DFT results

Within r²SCAN+rVV10, Ca₃AlSb₃ (Pnma) is found to have a per-axis rms displacement of Ca atoms from equilibrium at 0 K of 0.055 angstrom, a per-axis rms displacement of Al atoms from equilibrium at 0 K of 0.055 angstrom and a per-axis rms displacement of Sb atoms from equilibrium at 0 K of 0.040 angstrom.
ZnCoIrO₆ (P-31c) was studied in r²SCAN+U, where its per-axis rms displacement of Zn atoms from equilibrium at 0 K equals 0.044 angstrom, its per-axis rms displacement of Co atoms from equilibrium at 0 K equals 0.035 angstrom, its per-axis rms displacement of Ir atoms from equilibrium at 0 K equals 0.026 angstrom and its per-axis rms displacement of O atoms from equilibrium at 0 K equals 0.052 angstrom.
Within r²SCAN+U, tetragonal Ca₃Mn₂Ge₃O₁₂ garnet is found to have a per-axis rms displacement of Ca atoms from equilibrium at 0 K of 0.047 angstrom, a per-axis rms displacement of Mn atoms from equilibrium at 0 K of 0.037 angstrom, a per-axis rms displacement of Ge atoms from equilibrium at 0 K of 0.035 angstrom and a per-axis rms displacement of O atoms from equilibrium at 0 K of 0.055 angstrom.
Within r²SCAN+rVV10, ordered ZnTe₀.₇₅Se₀.₂₅ (P-43m) is found to have a per-axis rms displacement of Zn atoms from equilibrium at 0 K of 0.049 angstrom, a per-axis rms displacement of Te atoms from equilibrium at 0 K of 0.039 angstrom and a per-axis rms displacement of Se atoms from equilibrium at 0 K of 0.043 angstrom.
Within r²SCAN, SnTa₂O₆ (C2/c) is found to have a per-axis rms displacement of Sn atoms from equilibrium at 0 K of 0.039 angstrom, a per-axis rms displacement of Ta atoms from equilibrium at 0 K of 0.027 angstrom and a per-axis rms displacement of O atoms from equilibrium at 0 K of 0.056 angstrom.
NaZnPO4 (P21/c) was studied in r²SCAN, where its per-axis rms displacement of Na atoms from equilibrium at 0 K equals 0.067 angstrom, its per-axis rms displacement of Zn atoms from equilibrium at 0 K equals 0.045 angstrom, its per-axis rms displacement of P atoms from equilibrium at 0 K equals 0.043 angstrom and its per-axis rms displacement of O atoms from equilibrium at 0 K equals 0.064 angstrom.
Ba₂MnIrO₆ (Fm-3m) was studied in r²SCAN+U, where its per-axis rms displacement of Ba atoms from equilibrium at 0 K equals 0.036 angstrom, its per-axis rms displacement of Mn atoms from equilibrium at 0 K equals 0.044 angstrom, its per-axis rms displacement of Ir atoms from equilibrium at 0 K equals 0.026 angstrom and its per-axis rms displacement of O atoms from equilibrium at 0 K equals 0.065 angstrom.
Within r²SCAN, NaLa₂TaO₆ (P2₁/c) is found to have a per-axis rms displacement of Na atoms from equilibrium at 0 K of 0.058 angstrom, a per-axis rms displacement of La atoms from equilibrium at 0 K of 0.035 angstrom, a per-axis rms displacement of Ta atoms from equilibrium at 0 K of 0.028 angstrom and a per-axis rms displacement of O atoms from equilibrium at 0 K of 0.059 angstrom.
Na2Mg2P3O9N (P213) was studied in r²SCAN, where its per-axis rms displacement of Na atoms from equilibrium at 0 K equals 0.072 angstrom, its per-axis rms displacement of Mg atoms from equilibrium at 0 K equals 0.050 angstrom, its per-axis rms displacement of P atoms from equilibrium at 0 K equals 0.040 angstrom, its per-axis rms displacement of O atoms from equilibrium at 0 K equals 0.058 angstrom and its per-axis rms displacement of N atoms from equilibrium at 0 K equals 0.049 angstrom.
Mg₁₅Si (P-6m2) was studied in r²SCAN, where its per-axis rms displacement of Mg atoms from equilibrium at 0 K equals 0.066 angstrom and its per-axis rms displacement of Si atoms from equilibrium at 0 K equals 0.073 angstrom.
Y2HfO5 (Pnma) was studied in r²SCAN, where its per-axis rms displacement of Y atoms from equilibrium at 0 K equals 0.035 angstrom, its per-axis rms displacement of Hf atoms from equilibrium at 0 K equals 0.027 angstrom and its per-axis rms displacement of O atoms from equilibrium at 0 K equals 0.056 angstrom.
Ba4HfS6 (R-3c) was studied in r²SCAN+rVV10, where its per-axis rms displacement of Ba atoms from equilibrium at 0 K equals 0.040 angstrom, its per-axis rms displacement of Hf atoms from equilibrium at 0 K equals 0.033 angstrom and its per-axis rms displacement of S atoms from equilibrium at 0 K equals 0.054 angstrom.
Sc₅Te₃ (P6₃/mcm) was studied in r²SCAN, where its per-axis rms displacement of Sc atoms from equilibrium at 0 K equals 0.049 angstrom and its per-axis rms displacement of Te atoms from equilibrium at 0 K equals 0.036 angstrom.
Within r²SCAN+rVV10, CdGaSbSe (R3m) is found to have a per-axis rms displacement of Cd atoms from equilibrium at 0 K of 0.047 angstrom, a per-axis rms displacement of Ga atoms from equilibrium at 0 K of 0.045 angstrom, a per-axis rms displacement of Sb atoms from equilibrium at 0 K of 0.039 angstrom and a per-axis rms displacement of Se atoms from equilibrium at 0 K of 0.045 angstrom.
skutterudite Sn3Ir2Se3 (R-3) was studied in r²SCAN, where its per-axis rms displacement of Sn atoms from equilibrium at 0 K equals 0.035 angstrom, its per-axis rms displacement of Ir atoms from equilibrium at 0 K equals 0.027 angstrom and its per-axis rms displacement of Se atoms from equilibrium at 0 K equals 0.037 angstrom.
Within r²SCAN, Cu₂Ga₂TeS₃ (C2) is found to have a per-axis rms displacement of Cu atoms from equilibrium at 0 K of 0.052 angstrom, a per-axis rms displacement of Ga atoms from equilibrium at 0 K of 0.043 angstrom, a per-axis rms displacement of Te atoms from equilibrium at 0 K of 0.037 angstrom and a per-axis rms displacement of S atoms from equilibrium at 0 K of 0.049 angstrom.
Within r²SCAN+rVV10, CH₅ClNO₃PZn (P2₁/c) is found to have a per-axis rms displacement of N atoms from equilibrium at 0 K of 0.070 angstrom, a per-axis rms displacement of H atoms from equilibrium at 0 K of 0.142 angstrom, a per-axis rms displacement of Zn atoms from equilibrium at 0 K of 0.049 angstrom, a per-axis rms displacement of C atoms from equilibrium at 0 K of 0.065 angstrom, a per-axis rms displacement of P atoms from equilibrium at 0 K of 0.047 angstrom and a per-axis rms displacement of O atoms from equilibrium at 0 K of 0.067 angstrom.
Within r²SCAN, Ba₃AlN₃ (P6₃/m) is found to have a per-axis rms displacement of Ba atoms from equilibrium at 0 K of 0.041 angstrom, a per-axis rms displacement of Al atoms from equilibrium at 0 K of 0.051 angstrom and a per-axis rms displacement of N atoms from equilibrium at 0 K of 0.068 angstrom.
ScCr₆Ge₆ (Amm2) was studied in r²SCAN, where its per-axis rms displacement of Sc atoms from equilibrium at 0 K equals 0.049 angstrom, its per-axis rms displacement of Cr atoms from equilibrium at 0 K equals 0.041 angstrom and its per-axis rms displacement of Ge atoms from equilibrium at 0 K equals 0.041 angstrom.
Within r²SCAN+rVV10, BaAsS₃ (P2₁/c) is found to have a per-axis rms displacement of Ba atoms from equilibrium at 0 K of 0.043 angstrom, a per-axis rms displacement of As atoms from equilibrium at 0 K of 0.042 angstrom and a per-axis rms displacement of S atoms from equilibrium at 0 K of 0.059 angstrom.
BaSb (P-62m) was studied in r²SCAN+rVV10, where its per-axis rms displacement of Ba atoms from equilibrium at 0 K equals 0.042 angstrom and its per-axis rms displacement of Sb atoms from equilibrium at 0 K equals 0.043 angstrom.
In₂BiSb (I-42d) was studied in r²SCAN+rVV10, where its per-axis rms displacement of In atoms from equilibrium at 0 K equals 0.046 angstrom, its per-axis rms displacement of Bi atoms from equilibrium at 0 K equals 0.039 angstrom and its per-axis rms displacement of Sb atoms from equilibrium at 0 K equals 0.042 angstrom.
Within r²SCAN+rVV10, ZrGeTe4 (Cmc21) is found to have a per-axis rms displacement of Zr atoms from equilibrium at 0 K of 0.037 angstrom, a per-axis rms displacement of Ge atoms from equilibrium at 0 K of 0.043 angstrom and a per-axis rms displacement of Te atoms from equilibrium at 0 K of 0.040 angstrom.
Within r²SCAN, YNi₄Si (Cmmm) is found to have a per-axis rms displacement of Y atoms from equilibrium at 0 K of 0.038 angstrom, a per-axis rms displacement of Ni atoms from equilibrium at 0 K of 0.041 angstrom and a per-axis rms displacement of Si atoms from equilibrium at 0 K of 0.047 angstrom.
Tl₅Se₂I (I4/mcm) was studied in r²SCAN+rVV10, where its per-axis rms displacement of Tl atoms from equilibrium at 0 K equals 0.046 angstrom, its per-axis rms displacement of Se atoms from equilibrium at 0 K equals 0.053 angstrom and its per-axis rms displacement of I atoms from equilibrium at 0 K equals 0.050 angstrom.
Within r²SCAN+rVV10, barium trisulfide (P-42₁m) is found to have a per-axis rms displacement of Ba atoms from equilibrium at 0 K of 0.041 angstrom and a per-axis rms displacement of S atoms from equilibrium at 0 K of 0.056 angstrom.
TbCuB₅O₁₀ (Ibam) was studied in r²SCAN, where its per-axis rms displacement of Tb atoms from equilibrium at 0 K equals 0.031 angstrom, its per-axis rms displacement of Cu atoms from equilibrium at 0 K equals 0.041 angstrom, its per-axis rms displacement of B atoms from equilibrium at 0 K equals 0.051 angstrom and its per-axis rms displacement of O atoms from equilibrium at 0 K equals 0.056 angstrom.
Within r²SCAN, BaB₂S₆ (Cmce) is found to have a per-axis rms displacement of Ba atoms from equilibrium at 0 K of 0.048 angstrom, a per-axis rms displacement of B atoms from equilibrium at 0 K of 0.060 angstrom and a per-axis rms displacement of S atoms from equilibrium at 0 K of 0.054 angstrom.
LaY₂TaO₇ (Cmcm) was studied in r²SCAN, where its per-axis rms displacement of La atoms from equilibrium at 0 K equals 0.033 angstrom, its per-axis rms displacement of Y atoms from equilibrium at 0 K equals 0.035 angstrom, its per-axis rms displacement of Ta atoms from equilibrium at 0 K equals 0.027 angstrom and its per-axis rms displacement of O atoms from equilibrium at 0 K equals 0.056 angstrom.
Within r²SCAN+U, NiP2O6 (C2/c) is found to have a per-axis rms displacement of Ni atoms from equilibrium at 0 K of 0.040 angstrom, a per-axis rms displacement of P atoms from equilibrium at 0 K of 0.040 angstrom and a per-axis rms displacement of O atoms from equilibrium at 0 K of 0.058 angstrom.
Within r²SCAN+rVV10, ScHBrCl (P6₃mc) is found to have a per-axis rms displacement of Sc atoms from equilibrium at 0 K of 0.044 angstrom, a per-axis rms displacement of H atoms from equilibrium at 0 K of 0.126 angstrom, a per-axis rms displacement of Br atoms from equilibrium at 0 K of 0.043 angstrom and a per-axis rms displacement of Cl atoms from equilibrium at 0 K of 0.053 angstrom.
Within r²SCAN, Sr₂PdPtO₆ (R-3) is found to have a per-axis rms displacement of Sr atoms from equilibrium at 0 K of 0.040 angstrom, a per-axis rms displacement of Pd atoms from equilibrium at 0 K of 0.030 angstrom, a per-axis rms displacement of Pt atoms from equilibrium at 0 K of 0.026 angstrom and a per-axis rms displacement of O atoms from equilibrium at 0 K of 0.068 angstrom.